Simulation summary

At the RPBE//r²SCAN+rVV10 level, the reaction Hf* + pyridine(g) → Hf(py)* (py = pyridine) at a top Hf atom (originally bonded to 6 F; already out on the surface, 6.3 Å from its lattice site) on F-covered monoclinic HfO$_{2}$($\bar{1}$11), 18.3 F atoms/nm² (in a rebuilt form of the surface, 1.31 nm² cell) (remark: not checked against measurements; the surface has many rebuilt forms, and lower ones may exist; the surface is metastable, as it has a lower form) shows a ΔE$_{rxn}$ for the ligand-uptake step of 0.20 eV.
According to r²SCAN ΔSCF, the Ga$_{In}$-V$_{In}$ complex in bixbyite In$_{2}$O$_{3}$ (charge -1, on the In site with 6 O at 2.13 to 2.23 Å, atom: O with 1 O at 1.50 Å and 2 In at 2.26 to 2.29 Å, 1.9 Å from the defect) (remark: such values missed their lab check) has an O 1s binding energy shift with respect to the pristine bulk of 1.06 eV, an O 1s initial-state CLS vs. defect-free bulk of 0.86 eV and a final-state term of the O 1s CLS (referenced to the defect-free bulk) of 0.20 eV.
At the r²SCAN+rVV10 level, Si dopant on the Hf site at the 180° (010) domain wall in orthorhombic Pca2_1 Hf$_{0.5}$Zr$_{0.5}$O$_{2}$ (with the tetragonal pattern reversed and the polar layers in register, which is locally Pbca, cations ordered in planes that alternate along c, at +1% biaxial strain across the polar axis, charge 0, defect at (0, 0, 0) of the non-polar parent's cell, one defect per 53 Å² of wall) shows a smallest Si bond length, most stable domain-wall configuration of 1.67 Å, a q$_{Bader}$(Si) at the most stable domain-wall site of 3.30 e, a min. Si bond length (preferred domain) of 1.67 Å and a Bader charge on Si in the energetically favored domain of 3.30 e.
According to DD-r²SCAN, a vanadium atom occupying a gallium lattice site in GaSb-I (net spin 2 μB at charge 0 and 3 μB at charge -1) (remark: such values missed their lab check) has a ΔE$_{rel}$ at q = 0, initial geometry q = -1 of 0.13 eV, a Huang–Rhys factor for lattice relaxation after the charge-state change -1 → 0, evaluated in charge state 0 of 14, an effective phonon energy at charge 0, 0/-1 configuration coordinate of 9 meV, a ΔE$_{rel}$ at q = -1, initial geometry q = 0 of 0.12 eV, a Huang–Rhys factor for lattice relaxation after the charge-state change 0 → -1, evaluated in charge state -1 of 13 and an effective phonon energy at charge -1, 0/-1 configuration coordinate of 9 meV.
At the B3LYP-D4/C-PCM level, the first TS of Si-N bond scission by the HF$_{2}$⁻ ion in aqueous solution (Si(OH)$_{3}$-NHSiH$_{3}$ cluster model of silicon nitride) (6 further explicit waters, etchant at 1 mol/L, associative path; at this point: Si-F forms) shows a Si–N distance to the leaving group of 1.860 Å, a modulus of the imaginary frequency ω$_{i}$ of 158 1/cm, an incipient Si–F bond length of 2.419 Å and a forming bond–leaving group bond angle of 172 deg.
According to PBEsol (partly with r²SCAN force constants) + T-matrix and Boltzmann transport, Fe$_{C}$ in zincblende SiC (charge +3, 3 unpaired electrons, Fe relaxed off the site, like an interstitial beside a vacancy, no free-carrier scattering) (remark: the same calculation in r2SCAN missed its lab check on dopants that give free carriers; the defect's scattering is probably a little low; leaves out scattering by the defect's spin or reorientation; may not be converged in the phonon mesh; from a small supercell, whose images affect the defect strongly) has a defect concentration at which κ$_{latt}$(300 K) is 10% below its defect-free value of 1.9e+18 cm^-3 and a defect concentration at which κ$_{latt}$(300 K) is 50% below its defect-free value of 3.2e+19 cm^-3.
According to HSE06//r²SCAN+rVV10, the removal of one surface atom as GeF(g) on H-terminated Ge(100)-(2×1), one H per dimer atom, after substituting F for 3.1 H per nm² (1.28 nm² cell) (remark: not checked against measurements; an upper bound) has a removal energy at the easiest site found, with any ligands taken from the surface of 4.78 eV.
According to r²SCAN+rVV10, an unsupported ultrathin film of rutile-phase SnO$_{2}$ (P42/mnm) consisting of 6 cation planes parallel to (100) (2×1 cell, with 2 × (O replaced by 2 F) on each face per 30 Å² cell) (remark: not checked against measurements) has a longitudinal surface stress along the 6.40 Å edge of the surface cell (negative if compressive) of -1.21 N/m, a τ$_{⊥}$ (surface stress normal to the 6.40 Å cell edge, tension positive) of 0.07 N/m and an absolute in-plane shear surface stress parallel to the 6.40 Å cell edge of 0.00 N/m.
According to HSE06 on r²SCAN geometries, an O atom (neighbours Ga at 1.92 Å (which has 5 O), Ga at 1.94 Å (3 O), Zn at 2.02 Å (4 O), Zn at 2.08 Å (5 O); 2.94 Å from the defect) at an O vacancy holding two H (charge 0; as two H on metals; the missing O was bonded to 2 Ga and 2 Zn; nearest metals Ga at 2.2 Å, Ga at 2.4 Å, Zn at 2.5 Å, Zn at 2.6 Å and Ga at 3.6 Å) in amorphous Ga-Zn-O with Ga:Zn = 2:1 (remark: such values missed their lab check; a learned potential made the glass) has a C_Q (e²qQ/h) of ¹⁷O of -2.92 MHz and a quadrupole asymmetry parameter η of 0.28.
According to r2SCAN, SnO$_{2}$ (P42/mnm) heavily doped with V to 1.1×10²¹ cm⁻³ (4.17% substitution of Sn) (periodic array of neutral dopants, at the undoped r2SCAN lattice, no spin-orbit coupling) (remark: not checked against measurements) has a theoretical bandgap of the undoped material of 1.787 eV.
At the PBEsol on r²SCAN geometries level, cadmium diffusion by exchange with a vacancy in AlRh [Pm$\bar{3}$m] (on Rh's site, paired with a vacancy of Rh) (remark: not checked against measurements; an upper bound; activation energies built on it missed their lab check) shows a migration energy for three-dimensional diffusion of 3.49 eV and a highest saddle-point energy for solute jumps, relative to the most stable solute–vacancy pair of 1.35 eV.
At the rev-vdW-DF2 level, subsurface interstitial H under the stepped Ir(211) surface (the most weakly bound atom of an adsorbed layer of 15.1 H atoms/nm² (11 per cell), with the others left on the surface, most stable site up to 2.15 Å deep) shows a largest H-induced displacement of a host atom (all H atoms in the cell combined) of 0.17 Å and an E$_{strain}$ of the host lattice (whole cell, due to all H atoms) of 0.47 eV.
At the r2SCAN level, the Al primary knock-on atom (PKA) in AlAs [F$\bar{4}$3m] (bonded to 4 As, 144-atom cell at 0 K, kicked about 3° off [-1-1-1], 68° from pointing at a bonded neighbour, on a line that passes 2.1 Å from the As atom 4.2 Å ahead, one trajectory after a recoil of 9.09 eV) (remark: not checked against measurements) shows a highest potential energy of any trajectory frame, referenced to the ideal crystal of 7.99 eV.
According to DD-r²SCAN, N$_{O}$ in rhombohedral perovskite AlLaO$_{3}$ (net spin 2 μB at charge +1 and 1 μB at charge 0) (remark: one charge is never the lowest (negative U); the spin is unsure; such values missed their lab check) has a full width at half maximum of the emission band at 0 K for hole capture at charge 0 of 0.50 eV.
At the rev-vdW-DF2 level, zirconium replacing one molybdenum atom 1.7 Å beneath the silicon-terminated (10$\bar{1}$1) face of hexagonal MoSi$_{2}$ (remark: this method missed its lab check on pure metals) shows a substitution energy of Zr for Mo relative to bulk Zr and bulk Mo of -0.64 eV and a ΔE$_{seg}$ (this site minus the equivalent site at 4.6 Å depth) of -0.74 eV.
At the transition-state theory on r²SCAN+rVV10 level, the reaction Nb-O + CH3OH → Nb-OCH3 + H-O of one molecule with one Nb-O bond in a-Nb$_{2}$O$_{5}$ (at one 2.15 Å bond picked as typical, with the attacked Nb bonded to 6 O, and the leaving O to 3 Nb at angles of 118° and 131° to the bond) (remark: not checked against measurements; a learned potential made the glass; other bonds change too; the search is unsure in glasses with a metal; the attacked bond doesn't fully break; no tunnelling or back reaction) shows a base-10 logarithm of the per-bond reaction rate in s⁻¹ under equilibrium with the gas phase (p = 1 bar, T = 400 °C) of -10.4 and a base-10 logarithm of the per-bond reaction rate in s⁻¹ under equilibrium with the gas phase (p = 1 bar, T = 900 °C) of -4.6.
At the HSE06 level, the Ga$_{Al}$-Hf$_{Al}$ complex in 2H-AlN (in its lowest form at each charge) (remark: not checked against measurements) shows a formation energy change ΔE$_{form}$ at the VBM for defect charge +1 and a -1.5% hydrostatic change in cell volume of 200 meV, a formation energy change ΔE$_{form}$ at the VBM for defect charge +1 and a +1.5% hydrostatic change in cell volume of -193 meV, an E$_{form}$(ε$_{biax}$ = -2%) − E$_{form}$(ε$_{biax}$ = 0), (001) plane, q = +1, E$_{F}$ = E$_{V}$ of 301 meV, an E$_{form}$(ε$_{biax}$ = +2%) − E$_{form}$(ε$_{biax}$ = 0), (001) plane, q = +1, E$_{F}$ = E$_{V}$ of -298 meV, a change in defect formation energy at -1% strain under uniaxial stress along [100] for charge state +1, most favorable orientation, Fermi level at the VBM of 47 meV and a change in defect formation energy at +1% strain under uniaxial stress along [100] for charge state +1, most favorable orientation, Fermi level at the VBM of -53 meV.
At the r2SCAN level, Pt$_{i}$ in Al$_{2}$MgO$_{4}$ spinel [Fd$\bar{3}$m] shows a net atomic charge of Pt from Bader analysis, defect charge state +2 of 0.74 e, a net atomic charge of Pt from Bader analysis, defect charge state +1 of 0.17 e and a net atomic charge of Pt from Bader analysis, defect charge state 0 of -0.39 e.
At the r²SCAN+rVV10 level, Ti_6 on clean RuAl(110) (lowest form found, unreacted with the surface) (remark: this method missed its lab check; the program warned about an electronic state; the slab's magnetism may be an artefact) shows an average adatom–adatom binding energy per atom of the cluster, isolated-adatom reference (positive = attractive) of -0.24 eV, a single-atom removal energy, referenced to an isolated adatom on the surface of -0.34 eV, an excess energy per atom relative to the bulk metal of -0.49 eV, an E$_{b}$ = (E$_{slab}$ + n E$_{atom}$ − E$_{cluster}$/slab)/n of 5.36 eV, a fragmentation energy into adsorbed clusters of 4 and 2 atoms of -0.22 eV and a fragmentation energy into adsorbed clusters of 3 and 3 atoms of -0.23 eV.
According to r2SCAN, interstitial O near the interface of amorphous HfO2 on amorphous In2O3 (0.0 Å into the amorphous HfO2 from interface 1, bonded to 1 Hf + 2 O at charge +2, bonded to 2 Hf + 1 In at charge -2) (remark: one site in one model; not converged with the cell's size; the same calculation in HSE06 missed its lab check) has a +2/+1 trap level above the valence band edge of amorphous In$_{2}$O$_{3}$ of 0.10 eV.
According to r²SCAN ΔSCF on r²SCAN+rVV10 geometries, a C atom (bonded to O and 2 C; one of 2 alike) of intact adsorbed hexafluoroacetylacetone (enol) on a-Al$_{2}$O$_{3}$ (7.2 F/nm²) (coverage 0.90 per nm²) (remark: its lab check passed, but had no case like this; one small patch, and a learned potential made the glass; the surface is metastable, as it has a lower form; less sure, as electrons probably drifted into a level that the hole pulls down) has a C 1s binding energy (referenced to the vacuum level of the adsorbate-free surface, calibrated to one measured line) of 294.50 eV.
At the r²SCAN-D4/SMD//B3LYP-D4 level, the reaction of HF with SiF$_{3}$–OSiH$_{3}$ (model compound for SiO$_{2}$) that cleaves the Si–O linkage in aqueous solution (no further explicit waters, etchant at 1 mol/L, associative path) (remark: this method missed its lab check; no saddle was found, so a constrained structure stands in for it; in ωB97M-V/SMD it lies below a neighboring minimum, so is no barrier from that side) shows a relative free energy of TS2 at 25 °C (Si-O cleavage, separated reactants taken as zero) of 12.0 kJ/mol.
According to r2SCAN, an O atom (bonded to 2 Ga and 1 Zn; 2.93 Å from the defect) at an O vacancy (charge 0; the missing O was bonded to 3 Ga; nearest metals Ga at 1.5 Å, Ga at 1.5 Å, Ga at 2.4 Å, Ga at 2.9 Å and Ga at 3.3 Å) in amorphous Ga-Zn-O with Ga:Zn = 5:1 (remark: such values missed their lab check; a learned potential made the glass) has a C_Q (e²qQ/h) of ¹⁷O of 4.52 MHz and a quadrupole asymmetry parameter η of 0.65.
According to HSE06, an O vacancy with added N near the interface of amorphous ZrO2 on amorphous Al2O3 (0.1 Å into the amorphous Al2O3 from interface 1) (remark: one site in one model; the glass itself may hold the carrier; the passivant doesn't stay bonded at the defect; a nearby site is lower; a lower state of another sort isn't counted; includes a wider rearrangement of the stack; an unsure charge correction; its depth differs with its charge; this method missed its lab check) has a +5/+4 trap level above the valence band edge of amorphous ZrO$_{2}$ of 0.96 eV.